Computed values

When BeTe (F-43m) (in shear on (111) along [11-2], other stresses relaxed) is calculated with r²SCAN, the energy increase ΔE relative to the unsheared crystal at 42% shear strain is 279.9 meV per atom and the energy increase ΔE relative to the unsheared crystal at 45.5% shear strain is 315.4 meV per atom.
We ran r²SCAN on an O atom (of a hydroxyl; neighbours Ga at 1.95 Å (which has 5 O), Zn at 1.97 Å (4 O); H at 0.990 Å; 0.99 Å from the defect) at interstitial H (charge +1; as a hydroxyl; nearest metals Zn at 2.2 Å, Zn at 2.6 Å, Ga at 2.7 Å, Ga at 2.8 Å and In at 2.9 Å) in amorphous multicomponent oxide with In, Ga and Zn cations in a mole ratio of 1:2:1 (remark: such values missed their lab check; a learned potential made the glass) and found that its NQCC C_Q for ¹⁷O is -5.99 MHz and its quadrupolar asymmetry parameter η_Q is 0.63.
When the reaction IrCl3* → IrCl2* + Cl* on Si-terminated IrSi(011) (axes b < a < c) precovered with 12.7 H per nm² (1.57 nm² cell) is calculated with rev-vdW-DF2 (remark: this method missed its lab check on clean surfaces' barriers; the barrier may be too high, as the path starts above the reactants' lowest state; no saddle, and the path may rise further), the highest energy on the proposed pathway, relative to the vapour-phase reactant is -3.12 eV.
When Ti(CH3)Cl3* → TiCl3* + CH3* on Si/Ti-terminated Ti5Si3(0001) is calculated with rev-vdW-DF2 (remark: this method missed its lab check; a stray imaginary mode, so a lower structure may lie near; the program warned about an electronic state; it probably has a faster way to split), the transition-state energy referenced to the vapor-phase reactant is -2.66 eV.
When the third intermediate (INT3) in the aqueous HF cleavage of the Si-N bond of Si(NHSiH3)F2-NHSiH3, a silicon nitride cluster model (3 further explicit waters, etchant at 1 mol/L, associative path; at this point: adduct) is calculated with ωB97M-V/SMD//B3LYP-D4, the Wiberg bond index of the Si–N bond to the leaving group is 0.44, the charge of the central Si in Knizia's intrinsic atomic orbital scheme is 1.90 e, the net atomic charge of the leaving N from IAO population analysis is -0.93 e and the Si–O Wiberg index for the newly created bond is 0.41.
We ran r²SCAN on an interstitial Cl atom in gold (Fm-3m) (another low site, Cl next to 6 Au, 2.06 Å from the nearest ideal Au site) and found that its q_Bader(Cl) is -0.40 e and its volume of the Cl atom's Bader basin is 15.0 Å³.
When a shorted capacitor of wurtzite AlN (0001) between Ti-ended TiN(111) electrodes (8 cation planes thick, rock-salt TiN strained to fit the film, abrupt single-domain model, with 1/3 N added for each outermost cation at its top interface) is calculated with PBEsol on r²SCAN+rVV10 geometries (remark: not checked against measurements; such voltages were far off in lab checks, mostly with the wrong sign), the built-in voltage (Φ_Bn,top − Φ_Bn,bottom)/q at D = 0 is 0.62 V.
When Br migration by the interstitial mechanism in Ni2Si (Pnma) (at rest Br takes a site of Si and pushes that atom out, in the fastest direction, along [001], under 1 bar each of HBr and H2, as if the solution stayed dilute and no compound formed) is calculated with RPBE + harmonic transition-state theory on rescaled r²SCAN geometries and vibrations (remark: not checked against measurements; the whole cell distorts with the interstitial, so it may depend much on the cell's size; the small cell strains the interstitial, raising its energy; the small cell strains the saddle, raising its energy; the whole cell distorts at a saddle, so it may depend much on the cell's size; one saddle of the network is mostly a move of host atoms, with an assumed prefactor; an unconverged hop may be higher; a lower path may have been missed), the base-10 logarithm of the permeability in atoms per meter per second at 100 °C is -96.4, the base-10 logarithm of the permeability in atoms per meter per second at 400 °C is -45.9 and the base-10 logarithm of the permeability in atoms per meter per second at 800 °C is -22.5.
When Y on Al's site next to a vacancy of O in α-Al2O3 (R-3c) (net spin 1 μB at charge -1 and 0 μB at charge -2) is calculated with HSE (remark: the spin is unsure; such energies were too low in their lab check), the vertical defect-to-conduction-band transition energy, initial charge -2 is 1.52 eV and the vertical optical emission energy, defect to valence band, charge -2 before capture is 6.59 eV.
We ran r²SCAN on an O atom (bonded to 3 Ga; 2.80 Å from the defect) at an O vacancy holding two H (charge 0; as two H on metals; the missing O was bonded to 3 Ga; nearest metals Ga at 1.8 Å, Ga at 2.1 Å, Ga at 2.2 Å, Ga at 3.1 Å and Zn at 3.4 Å) in non-crystalline Ga-Zn oxide of metal composition Ga:Zn = 5:1 (remark: not checked against measurements; a learned potential made the glass; with the core hole its sign may differ) and found that its initial-state chemical shift of the O 1s binding energy from its mean in the defect-free film is 0.23 eV and its O 1s binding energy shift in the initial-state approximation, relative to the same atom without the defect is 0.24 eV.
When the La–vacancy complex (La_Zr–V_O) in ordered Hf0.5Zr0.5O2 (Pc) (on the O site with 1 Hf + 2 Zr neighbours at a mean 2.11 Å, net spin 1 μB at charge 0 and 0 μB at charge -1) is calculated with DD-r²SCAN (remark: such values missed their lab check), the vertical transition energy for radiative electron capture, initial charge state 0 is 0.51 eV and the vertical defect-to-conduction-band transition energy, initial charge -1 is 2.20 eV.
We ran optB88-vdW on rev-vdW-DF2 geometries on an ordered monolayer of the thiol C6H6S (R-SH → RS* + H*, R = phenyl, H* on a surface anion) on clean β-Ga2O3(010) (remark: this kind of calculation missed its lab check) and found that its optimal packing density among 1.46, 2.91 and 4.37 (lowest energy per molecule) is 1.46 molecules/nm².
We ran B3LYP-D4/C-PCM with no outer waters on aqueous [WO2(C6H4O2)2]²⁻ (distorted octahedral, singlet, ligand bound by 4 phenolic O; ligand, in any protonation state: catecholate) and found that its harmonic wavenumber of the highest-frequency mode is 3195 cm-1.
We ran rev-vdW-DF2//r²SCAN+rVV10 on the etch reaction MnCl2(s) + H(Me2amd)(g) → MnCl(Me2amd)(g) + HCl(g) (Me2amd = N,N'-dimethylacetamidinate) of bulk MnCl2 (R-3m) (remark: only r2SCAN+rVV10 has a lab check's verdict) and found that its overall reaction energy per atom removed is 2.26 eV.
When a C atom (in C11H10Co2O5; bonded to O and Co, and to 3 W of the surface; one of 3 alike) of the adsorbed product of the step CCTBA → CO* + C11H10Co2O5* (CCTBA dissociates at its Co-C bond) on bare W(110) (coverage 0.88 per nm²) is calculated with RPBE ΔSCF on r²SCAN+rVV10 geometries (remark: its lab check passed, but had no case like this; the product may have lower forms), the C 1s core-level binding energy relative to E_F (calibrated against one experimental peak) is 284.81 eV.
We ran r²SCAN on a Zn atom (neighbours O at 1.88, 1.93, 2.01 and 2.25 Å; nearest metal Ga at 2.84 Å; 2.48 Å from the defect) at interstitial H (charge +1; as a hydroxyl; nearest metals Ga at 2.3 Å, Zn at 2.4 Å, Zn at 2.5 Å, Ga at 2.7 Å and Ga at 2.8 Å) in amorphous Ga-Zn oxide (Ga:Zn = 1:1) (remark: not checked against measurements; a learned potential made the glass; without the cell's charged background, about 0.2 eV higher per unit of positive charge; with the core hole its sign may differ) and found that its initial-state chemical shift of the Zn 1s binding energy from its mean in the defect-free film is 0.67 eV and its Zn 1s binding energy shift in the initial-state approximation, relative to the same atom without the defect is 0.65 eV.